1. dissociation of adsorbed cyclo[C(CHCH2)CHCHCHCHCH] into cyclo[C(CHCH)CHCHCHCHCH]* and H* on Ru(0001): r2SCAN+rVV10//rev-vdW-DF2 (remark: the same calculation in rev-vdW-DF2 missed its lab check) forward activation barrier from the adsorbed reactant 0.50 eV, ETS relative to the gas-phase reactant -3.81 eV
2. the reaction MoF2* → MoF* + F* on Mo(110): r2SCAN+rVV10//rev-vdW-DF2 (remark: the same calculation in rev-vdW-DF2 missed its lab check) forward activation barrier from the adsorbed reactant 0.94 eV